formula; symmetry; case; functional; remark; result
reactant complex of the gas-phase protolysis Mo((CH3)3CN)2(N(CH3)2)2 + H2O2 → Mo((CH3)3CN)2(N(CH3)2)(OOH) + HN(CH3)2; -; S = 0; ωB97X-D3(BJ); -; "entropy at 298 K and 1 bar relative to the separated reactants -166.6 J/(mol K); total Hirshfeld charge on the first reactant's atoms 0.07 e"
monoclinic ZrO2; P2_1/c, no. 14; N–Y defect pair (NO–YZr), charge -1, spin 1/2, on the O site with 4 Zr at a mean 2.21 Å, about C1 symmetry, nucleus: N with 3 Zr at 2.17 to 2.25 Å and 1 Y at 2.46 Å, part of the defect and with the most spin; r2SCAN on HSE06 geometries; "this charge is never the stable one; in a test radical the isotropic part was over 25% off the all-electron value"; "isotropic ¹⁴N hyperfine coupling a 39.4 MHz; axial ¹⁴N hyperfine coupling b (A∥ = a + 2b) 35.9 MHz"
polar orthorhombic (Pca21) HfO2 with Y on 12.5% of the cation sites and compensating vacancies on 3.12% of the O sites; -; on a (111) polar-phase template at 0% epitaxial strain, in its own energetically favored orientation, one Hf28Y4O62 quasirandom configuration; HSE06 on r2SCAN+rVV10 geometries; not checked against measurements; "highest filled level relative to the polar Pca21 film's (aligned at the anions) 0.00 eV; lowest empty level relative to the polar Pca21 film's (aligned at the anions) 0.00 eV"
aqueous [MoO(C2H3O2)(OH)2(H2O)2]; -; "distorted octahedral, doublet, ligand bound by 1 carboxyl O; ligand, in any protonation state: acetate"; B3LYP-D4/C-PCM with no outer waters; -; "O-H bond length of the most positive H 0.973 Å; zero-point energy 341.1 kJ/mol; coordination number of Mo 6"
amorphous InGaZnO4 with 6.9 OH per nm²; -; "N atom (in C8H19N2Ta; bonded to 2 C and Ta) of the adsorbed product of the step O-H* + O-Ta(NtBu)(NEt2)2* → (O)2Ta(NtBu)(NEt2)* + HNEt2 (earlier: Ta(NtBu)(NEt2)3 binds at O-H and loses NEt2 as HNEt2), coverage 0.86 per nm²"; PBEsol ΔSCF on r2SCAN+rVV10 geometries; "not checked against measurements; one small patch, and a learned potential made the glass; the surface is metastable, as it has a lower form; the product may have lower forms"; core-level N 1s binding-energy shift (relative to N bonded to 2 C and Ta in gaseous Ta(NtBu)(NEt2)3) -0.76 eV
clean Ta(110); -; Cl atom (bonded to Mo) of intact adsorbed MoCl5, θ = 0.81 nm⁻²; r2SCAN+rVV10; at best metastable, as a reacted form is lower; "bond length Cl-Mo 2.37 Å; height above the adsorbate-free surface's top heavy atom 4.3 Å"
the reaction Ru(acac)3(g) → Ru(s) + 9/2 C2H4(g) + 6 CO(g) + 3/2 H2(g); -; acac: acetylacetonate; RPBE//rev-vdW-DF2; this method missed its lab check, putting depositions too far uphill; "electronic reaction energy 7.26 eV; reaction free energy with each gas at 1 bar (200 °C) -2.01 eV; reaction free energy with each gas at 1 bar (300 °C) -3.71 eV; reaction free energy with each gas at 1 bar (400 °C) -5.39 eV"
gas-phase ligand-exchange reaction B(CH3)3 + GeH4 → BH(CH3)2 + GeH3CH3; -; -; r2SCAN-D4//ωB97X-D3(BJ); not checked against measurements; activation enthalpy at 298 K (from separated reactants, singlet path) 132.6 kJ/mol
SiH3Cl(ads) → SiH2Cl(ads) + H(ads) on Si-terminated CoSi2(111), CO-precovered at 3.6 nm⁻²; -; surface cell area 1.12 nm²; optB88-vdW//rev-vdW-DF2; "the same calculation in rev-vdW-DF2 missed its lab check on clean surfaces' barriers; DFT didn't follow the whole path; the clean surface's value is doubtful; it binds differently on the clean surface"; energy of the transition state less that on the clean surface, both relative to the gas 0.42 eV
a-Si3N4 with 4.3 NH2/nm² and 4.3 NH/nm²; -; "etch step (*N)SiF3 + H2O(g) → *NH + SiF3(OH)(g) (H2O breaking the last Si-N back bond; once the site has reacted with 2 HF), reacting Si initially has nearest neighbors F at 1.58, 1.58 and 1.58 Å and N at 1.67 Å and loses its bond to the one at 1.67 Å, 1.16 nm² cell"; rev-vdW-DF2//r2SCAN+rVV10; "not checked against measurements; one patch of a glass that a learned potential made; one site of one small amorphous model; the surface is metastable, as it has a lower form"; adsorption energy before reaction (negative if bound) -0.42 eV
diamond cubic Si; Fd-3m; Bi on Si's site next to Zn on Si's site, charge 0, spin 1/2, about Cs symmetry, nucleus: Si with 3 Si at 2.33 to 2.34 Å and 1 Zn at 2.44 Å, with the most spin; PBEsol on HSE06 geometries; probably depends on the cell's size; net spin on the atom (in its Voronoi cell) 0.142 electrons
HfSiO4; I41/amd; Al on Si's site next to F on O's site, charge 0, Cs symmetry; HSE06 at r2SCAN's lattice; -; "mean distance from Al to 3 O neighbours (for the defect's Al) 1.701 Å; bond length F-Al (at the defect) 1.762 Å"
the reaction IrH(PF3)4* → IrH(PF3)3* + PF3* on Ir(111) precovered with 5.0 P per nm²; -; 1.61 nm² cell; harmonic transition-state theory on rev-vdW-DF2; this method missed its lab check on clean surfaces' barriers; "log10 of the forward rate constant in s⁻¹ (200 °C) 4.0; log10 of the forward rate constant in s⁻¹ (300 °C) 5.6; log10 of the forward rate constant in s⁻¹ (400 °C) 6.7; log10 of the reaction probability per collision from the gas (300 °C) -8.1"
Si–O bond scission by H2PO4⁻(aq) in the As-doped oxide cluster model Si(OH)3-OAs(OH)2; -; associative pathway, 3 additional explicit waters, etchant concentration 1 mol/L; ωB97M-V/SMD//B3LYP-D4; this method missed its lab check; "Gibbs energy barrier at 25 °C (largest rise from the reactants or any minimum reached first) 56.7 kJ/mol; log10 of the Eyring rate per bond in s⁻¹ (25 °C, 1 mol/L of etchant) 2.9; log10 of the second-order Eyring rate constant per bond in L mol⁻¹ s⁻¹ (25 °C, dilute limit) 2.9"
one adsorbed Mn atom on a (110)-oriented Cu substrate compressed by 1.5% along both in-plane directions; -; -; r2SCAN+rVV10; not checked against measurements; "hopping diffusion barrier in the easiest direction 0.149 eV; hopping diffusion barrier in the second easiest direction 1.029 eV; barrier for exchange with a surface atom 0.220 eV"
otherwise clean (110)-oriented AlAs surface; -; reaction In(CH3)2* → InCH3* + CH3(g) (desorption of a radical) at a surface As atom, 1.36 nm² surface cell; r2SCAN+rVV10; -; length of the In-C bond before it breaks 2.16 Å
TiSi2; P6222; C40 structure, in shear on (11-21) along [-12-1-3], other stresses relaxed; DFT-r2SCAN; -; "strain normal to the plane (at 1.4% shear strain) -0.1 %; strain normal to the plane (at 3.5% shear strain) -0.2 %; strain normal to the plane (at 7% shear strain) -0.4 %; strain normal to the plane (at 10.5% shear strain) -0.5 %; strain normal to the plane (at 14% shear strain) -0.7 %; strain normal to the plane (at 17.5% shear strain) -1.0 %"
gaseous GaCl2(NSi2H6); -; name: dichloro(disilylamido)gallium; binary-encounter-Bethe (BEB) theory on G0W0 levels//ωB97X-D3(BJ); not checked against measurements; "electron-impact ionization rate coefficient (Maxwellian electrons, kT = 2 eV) 3.4e-16 m³/s; electron-impact ionization rate coefficient (Maxwellian electrons, kT = 3 eV) 3.4e-15 m³/s; electron-impact ionization rate coefficient (Maxwellian electrons, kT = 5 eV) 2.5e-14 m³/s; electron-impact ionization rate coefficient (Maxwellian electrons, kT = 10 eV) 1.4e-13 m³/s"
third transition state in the aqueous cleavage of the Si-N bond of Si(NH2)F2-N(SiH3)2 (a cluster model of silicon nitride) by HF2⁻ with NH4⁺; -; "3 further explicit waters, etchant at 1 mol/L, its parts already together, associative path; at this point: Si-F forms"; B3LYP-D4/C-PCM; -; "Si-N distance (bond to the leaving group) 1.736 Å; magnitude of the imaginary frequency 100 cm-1; Si-F distance (forming bond) 2.697 Å; angle between the forming bond and the bond to the leaving group 174 degrees"
La:HfO2, tetragonal P42/nmc, 6.25% cation-site substitution with 1.56% compensating and 1.56% additional uncompensated O-site vacancies; -; fully relaxed, single Hf30La2O62 SQS; DFT (LDA); "the same calculation in r2SCAN+rVV10 missed its lab check; the tetragonal cell is distorted, and is tetragonal only on average"; energy relative to the polar Pca21 phase 22.5 meV per formula unit
Nb; Im-3m, no. 229; vacancy-assisted Sc migration, Nb-site substitutional–vacancy pair, vacancy also on the Nb site; DFT-r2SCAN; this method missed its lab check on differences between solutes; "activation energy of diffusion with equilibrium vacancies 2.96 eV; activation energy of diffusion at a fixed vacancy concentration 0.17 eV"
rs-AlN doped with 8.33 cation% Si and 8.33 anion% C; -; fully relaxed, single Al44Si4C4N44 SQS; DFT-r2SCAN; the same calculation in r2SCAN+rVV10 missed its lab check; energy relative to the wurtzite phase 440.6 meV per formula unit
the reaction CH3N(CH3)CH2CH* → CH3N(CH3)CHCH* + H* on Al-terminated NiAl(100); -; -; rev-vdW-DF2; this method missed its lab check; activation barrier from the adsorbed reactant 0.88 eV
Mo(110)-(2×1)-O (θ = 1/2, 3-fold hollow sites); -; "C atom (in C11H19O2; bonded to O and 2 C; one of 2 alike) of reacted 2,2,6,6-tetramethyl-3,5-heptanedione (enol) (split into C11H19O2 (on Mo) and H (on O)), θ = 0.55 nm⁻²"; RPBE ΔSCF on r2SCAN+rVV10 geometries; "not checked against measurements; other products may be lower"; core-level C 1s binding-energy shift (relative to C bonded to O and 2 C in gaseous Hthd, a mean over 2 such atoms, after adding the adsorbate-free surface's work function) -1.72 eV